formula & symmetry & case & method & remark & E$_f$ [eV] \\
\hline
Ca3Au4Zn2In2 & P-3m1 & neutral In-on-Zn antisite, 33-atom cell, from the pure elements & AM05 & doubtful: it includes the strain energy of another functional's geometry & -0.31 \\